DFT results

[GGA-PBEsol] CsMoH3 (Pm-3m): largest spin moment on one atom = 2.549 μB
[r²SCAN+SOC] TaW (P2/m): density of states within about 0.2 eV of the Fermi level = 0.751 states/eV per atom